compound & symmetry & case & theory & remark & result \\
\hline
tetragonal ScRh₂Si₂ (100) surface & I4/mmm & 5.9 Å film & DFT (r2SCAN) & - & near-Fermi-level density of states (DOS, window half-width ≈ 0.2 eV) 0.477 states/eV per atom \\
rhombohedral Fe₃Ga₂ & R-3m & - & hybrid DFT (HSE06) & doubtful: the cells may be in different spin or electronic states, so their differences needn't come from the stated change & near-Fermi-level density of states (DOS, window half-width ≈ 0.2 eV) 0.267 states/eV per atom; spin polarization near the Fermi level -30.44 %; largest local magnetic moment (spin contribution) 2.900 Bohr magnetons \\